First-principles data

Formula & Space group & System & Theory & Remark & Principal ¹⁴N hyperfine value (smallest in size) [MHz] & Principal ¹⁴N hyperfine value (middle in size) [MHz] & Principal ¹⁴N hyperfine value (largest in size) [MHz] & Core-polarization part of the isotropic ¹⁴N hyperfine coupling [MHz] \\
\hline
α-gallium nitride & - & In_Ga–Mn_Ga, charge +2, spin 1, about C1 symmetry, nucleus: N with 1 Mn at 1.82 Å and 3 Ga at 2.04 Å, 1.82 Å from the atom with the most spin, mean of 2 alike & HSE06 & - & -0.60 & -0.97 & -8.28 & 2.18 \\
beta-silicon nitride & - & Al_Si–Ti_Si, charge 0, spin 1/2, about C1 symmetry, nucleus: N with 3 Si at 1.74 to 1.76 Å, 2.8 Å from the atom with the most spin & HSE06 & - & 1.24 & 1.25 & 21.6 & -6.63 \\
h-BN & P63/mmc & C on B's site next to C on N's site, at the measured lattice, charge -1, spin 1/2, about C2v symmetry, nucleus: N with 1 C at 1.42 Å and 2 B at 1.44 to 1.46 Å, 1.42 Å from the atom with the most spin, mean of 2 alike & HSE06 & - & -6.63 & -6.81 & -6.91 & 0.95 \\
wurtzite aluminum nitride & P63mc, #186 & Ta_Al defect, charge +1, spin 1/2, about Cs symmetry, nucleus: N with 3 Al at 1.91 Å and 1 Ta at 2.08 Å, 2.08 Å from the atom with the most spin & HSE06 & - & 1.34 & -5.47 & -5.67 & -1.00 \\
ZrSiO4 & I41/amd & N on O's site next to N on O's site, charge +1, spin 1/2, about C1 symmetry, nucleus: N with 1 N at 1.36 Å, 1 Si at 1.77 Å and 2 Zr at 2.25 to 2.43 Å, part of the defect, 1.36 Å from the atom with the most spin & HSE06 & a lower, rearranged state exists & 0.16 & -0.47 & 38.4 & -11.9 \\